## PdAg [P-6m2]
PBEsol results
remark: without LO-TO splitting
highest phonon wavenumber at q = 0 (without LO–TO splitting): 206 cm^-1

## FeC₂N₂S₂ [C2/m, No. 12], +0.75% [100] uniaxial strain
PBEsol+DMFT results
remark: not the ground state
largest long-lived d-shell local moment in the paramagnetic state: 3.764 μ_B
largest equal-time local magnetic moment of any d shell: 3.806 μ_B

## rubidium magnesium indium bromide RbMgInBr₆ [P312, No. 149], fixed RbCdInBr₆ cell
r²SCAN results
min. optical phonon freq. at Γ (imag. as negative): 41.43 cm^-1
mean high-frequency relative permittivity: 2.869
orientationally averaged refractive index in the long-wavelength limit: 1.694
Δn (n_e − n_o): -0.127

## strontium stannate [R3̄, No. 148]
r²SCAN+D3(BJ)-ATM results
mean high-frequency relative permittivity: 3.547
orientationally averaged refractive index in the long-wavelength limit: 1.883
Δn (n_e − n_o): -0.081